CaMo2O4 [P-1] | HSE06 | magnetic moment: 0.00 μB per atom
MnAg3 [Cmmm] | r²SCAN | crystallographic density D_x: 9.26 g/cm3 | energy above the convex hull of competing phases: 69 meV atom⁻¹ | E_coh: 2.90 eV per atom | D(E_F): 0.37 per eV per atom
Ti4AlSiN2 [Amm2] | r²SCAN (remark: the magnetic order is undecided) | maximum on-site magnetic moment: 0.17 Bohr magnetons | saturation magnetisation μ_0M_s: 0.00 T | magnitude of the spin polarization at the Fermi level: 0.00 % | ferromagnetic stabilization energy relative to the lowest competing magnetic order: -1 meV per magnetic atom
Al3CrZr24N32 [I4/mmm] | r2SCAN, for the best-conducting or the mean polarisation | lowest plasmon energy for the most conductive or the average polarisation: 1.94 eV
KSi3As3 [Cmc2_1] | DD-r2SCANH with spin-orbit coupling | theoretical electronic band gap: 1.89 eV
In3AlGeSiAs4 [Cm], donors: 10, acceptors: 10, bias: 0.3 | HSE06 with spin-orbit coupling, on the junction's k-mesh | theoretical band gap of the junction material with spin-orbit coupling: 1.01 eV
Mg2ZnGa4(100) [I4/mmm] | r²SCAN | specific surface energy: 0.84 J m⁻²
Li4Ag3Se(130) [Cmcm] | r²SCAN | specific surface energy: 0.59 J m⁻²
hafnium indium carbide MAX phase, spin-orbit: if heavy | the bands' velocities (r2SCAN, with PBEsol's spin-orbit correction) | Drude plasma frequency calculated with r2SCAN: 4.11 eV
Fe2GeS4 [I-4] | r2SCANh | maximum on-site magnetic moment: 3.35 Bohr magnetons | saturation magnetisation μ_0M_s: 0.00 T | ferromagnetic stabilization energy relative to the lowest competing magnetic order: -119 meV per magnetic atom [measured: Fe2GeS4 (phase not stated): ordered moment = 3.98 μB (for Fe, 4.2 K, Fe I site)]
YCuZnAsP [P3m1], temperature: 900, bands: hse06, carriers: electrons, doping: 19 | strained cells' levels (r2SCAN, without spin-orbit coupling) | electron DP constant: 1.5 eV
Ni2RhIr2 [C2/m] | r2SCAN+rVV10 (remark: the magnetic order is undecided) | maximum on-site magnetic moment: 0.14 Bohr magnetons | saturation magnetisation μ_0M_s: 0.06 T | magnitude of the spin polarization at the Fermi level: 4 %
Ag2S3(010) [Fdd2] | r2SCAN+rVV10 | specific surface energy: 0.33 J m⁻²
GaAl4 [I4/m], spin-orbit: if heavy | r²SCAN | minimum over directions of the phonon-limited resistivity ρ at 300 K (r2SCAN, with SOC correction if any): 3.40 μΩ·cm | resistivity along the most resistive direction divided by that along the least resistive (r²SCAN, any spin-orbit correction included): 1.07 | phonon-limited resistivity at 77 K from the Ziman formula (r2SCAN, including any spin-orbit correction): 0.46 μΩ·cm | temperature coefficient of the phonon-limited resistivity at 300 K (r2SCAN, with any spin-orbit correction): 0.379 % per K | r2SCAN Drude scattering time τ of electrons at 300 K, including any SOC correction: 10.1 fs | Drude plasma frequency from r2SCAN, SOC-corrected where applicable: 11.65 eV
In2B3Se3 [P-1] | r²SCAN | crystallographic density D_x: 2.83 g/cm3 | energy above the convex hull of competing phases: 75 meV atom⁻¹ | E_coh: 4.23 eV per atom
Ba3Al7Si16(221) [P-43n] | r²SCAN (remark: perhaps lowered by a distortion) | specific surface energy: 0.95 J m⁻²
HfGe3O8 [C2/m] | HSE06 | theoretical electronic band gap: 3.98 eV
La4AlS3 [Pm-3m] | r²SCAN | E_form: -1.88 eV per atom
MgNi2Sc7ON7H2 [Pmmm] | r²SCAN | E_form: -1.76 eV per atom
LiPd3Ge2O6 [C2/m] | r²SCAN | smallest eigenvalue of the plasma frequency tensor: 1.12 eV | intermediate-to-maximum principal plasma frequency ratio: 0.97 | solar absorptivity of a planar surface: 60 % | visible light transmission (VLT) at 10 nm film thickness: 65 % | negative of the ratio of the real to the imaginary part of the permittivity at 633 nm: 0.00 | reflectance (633 nm): 32 %
PdPtS2 [Pmmm] | HSE06 | theoretical E_g^dir: 1.20 eV
IrPTe [R3], temperature: 300 | r²SCAN | lattice thermal conductivity along the c axis at 300 K (BTE, r2SCAN): 32.12 W/(m K) | lattice thermal conductivity enhancement on isotopic purification at 300 K (r2SCAN): 7.4 %
Cd4Sb4AsP3 [C2], (113) surface | r²SCAN (remark: may be polar) | specific surface energy: 0.45 J m⁻²
Li4PbTe3 [R-3m] | r2SCAN+rVV10 | E_form: -0.99 eV per atom